Calculated properties

Within r2SCAN+rVV10, monoclinic Cu2ZnGeTeS3 (space group Cm) is found to have a lattice thermal conductivity in its best direction at 300 K by the Boltzmann equation in r2SCAN of 7.92 W/(m K).

Within r2SCAN+rVV10, cubic Cr3RhN (space group Pm-3m) is found to have a density of 7.55 g/cm³, an energy above competing phases of 77 meV/atom, a cohesive energy of 4.71 eV/atom and a states at Fermi level of 0.72 per eV per atom.

Within r²SCAN, trigonal ZnAl2 (space group P-3m1) is found to have a resistivity at 300 K of a square wire 8 nm wide in r2SCAN, with any correction for spin-orbit coupling of 8.6 μΩ cm, a Drude lifetime of the electrons at 300 K in r2SCAN, with any correction for spin-orbit coupling of 10.4 fs, a phonon-limited resistivity at 77 K by Ziman's formula in r2SCAN, with any correction for spin-orbit coupling of 0.50 μΩ cm, a plasma energy in r2SCAN, with any correction for spin-orbit coupling of 11.23 eV, a rise of the phonon-limited resistivity with temperature at 300 K in r2SCAN, with any correction for spin-orbit coupling of 0.379 % per K and a ratio of the highest to the lowest resistivity by direction in r2SCAN, with any correction for spin-orbit coupling of 1.14.

Within r²SCAN, monoclinic Co2V2O7 (space group P21/c) is found to have a bulk modulus of 114 GPa.

orthorhombic TiSCl (space group Pmmn) was studied in r2SCAN+D4, where its shear modulus equals 24 GPa and its Young's modulus equals 57 GPa.

Within r2SCAN+rVV10, monoclinic NaNdBr4 (space group P2/c) is found to have a formation energy of -2.00 eV per atom.

orthorhombic Ti4InC2 (space group Cmcm) was studied in r²SCAN, where its volume equals 13.9 Å³ per atom.

Within r²SCAN, the (001) surface plane of orthorhombic Pt2Cu (space group Pnma) is found to have a surface energy of 1.73 J/m².

orthorhombic HoCoSi2 (space group Cmcm) was studied in r²SCAN, where its width of the hyperbolic range of photon energy equals 0.00 eV, its chroma C* equals 2, its lightness L* equals 69.3, its redness a* equals 2, its yellowness b* equals 0.0 and its least plasma energy over polarisations equals 2.79 eV.

monoclinic Sb2AsSe2 (space group C2/m) was studied in a fit to the RPA's screening (on r2SCAN's bands), where its inverse range of the screening equals 1.21 Å⁻¹.

Within HSE06, Ga6MoO12 (space group R-3) is found to have a computed band gap of 3.68 eV.

CrB-type SrGe (space group Cmcm) was studied in r²SCAN, where its bulk modulus equals 42 GPa.

tetragonal ScTi2W (space group P4/mmm) (non-spin-polarized) was studied in r²SCAN, where its volume equals 18.5 Å³ per atom.

Within r2SCANh, rhombohedral Ba2BiSbO6 (space group R-3) is found to have an electronic permittivity of 4.64, a lowest optical vibration at Γ of 27 cm⁻¹ and a highest vibration at Γ, with the longitudinal shift of 706 cm⁻¹.

Within r²SCAN, orthorhombic ScNiH4 (space group Cmc21) is found to have a net magnetic moment of 0.00 μB per atom.

The (01-15) surface of ZnInAsTe (space group R3m) was studied in r²SCAN (remark: may be polar), where its surface energy equals 0.62 J/m².

hexagonal Ti3RhC2 (space group P63/mmc) was studied in r²SCAN, where its density equals 6.32 g/cm³, its energy above competing phases equals 50 meV/atom, its cohesive energy equals 6.68 eV/atom and its states at Fermi level equals 0.31 per eV per atom.

tetragonal ZnScGaO4 (space group P4322) was studied in r2SCAN+rVV10, where its formation energy equals -2.63 eV per atom.

Ruddlesden–Popper Sr4V3O10 (wavelength: 633, thickness: 10) was studied in r2SCAN+U, for the best-conducting or the mean polarisation, where its energy of the lowest plasmon for the best-conducting or the mean polarisation equals 1.13 eV and its photon energy at which transitions between bands give an ε2 of 1 for the best-conducting or the mean polarisation equals 2.61 eV.

rhombohedral CaCd(CO3)2 (space group R-3) was studied in r²SCAN, where its formation energy equals -1.97 eV per atom.

Within HSE06, ilmenite KSbO3 is found to have a lattice thermal conductivity in its best direction at 300 K by the Boltzmann equation in HSE06 of 8.35 W/(m K).

Within r2SCAN+rVV10, the (11-26) surface of Bi2AsSe (space group R-3m) is found to have a work function of 4.35 eV.

trigonal Sc2Pd3Ga (space group P-3m1) was studied in r2SCAN, harmonic, where its lowest optical phonon at Γ (negative if imaginary) by r2SCAN equals 21 cm⁻¹, its highest phonon at Γ without the LO shift by r2SCAN equals 243 cm⁻¹, its lowest phonon among the waves that double the cell (negative if imaginary) by r2SCAN equals -12 cm⁻¹, its most imaginary phonon (negative, or 0 if there is none) by r2SCAN equals -12 cm⁻¹ and its top of the phonon spectrum by r2SCAN equals 269 cm⁻¹.

orthorhombic MgSb2 (space group Immm) was studied in r2SCAN+rVV10, where its volume equals 25.9 Å³ per atom.